m-HfO2 (-111) slab in vacuum (P21/c, 6 cation layers), each face with 2 H2O taken up, 2 Al-for-Hf substitution plus 1 O vacancy per 44 Å² cell, dopants in the slab center by r²SCAN+rVV10 (remark: not checked against measurements) => solution energy (taking up corundum and giving off monoclinic HfO2) 1.584 eV per Al
a free-standing (111) film of 6 cation layers cut from polar orthorhombic (Pca21) ZrO2, polar axis c, 1×2 cell, with 2 × (OH⁻ added on the positive face and H⁺ added on the negative face), doped with 2 Al for Zr and 1 O vacancy per 92 Å² cell, dopants in the middle layers by r²SCAN on r²SCAN+rVV10 geometries (remark: not checked against measurements) => solution energy (taking up corundum and giving off monoclinic ZrO2) 1.624 eV per Al